Simulation summary

With r2SCAN meta-GGA, we obtain for fluorine-doped α-Ga2O3 (R-3c), 2.08% O-site substitution, 1.3×10²¹ cm⁻³ (periodic array of neutral dopants, at the undoped r2SCAN lattice, site symmetry 2) (remark: not checked against measurements) an average F nearest-neighbor distance of 2.151 Å, a smallest first-neighbour distance around fluorine of 2.022 Å, a max. F NN distance of 2.281 Å, a shift of F away from its nominal lattice site of 0.13 Å and a mean NN distance d_NN of the replaced atom (undoped host) of 1.999 Å.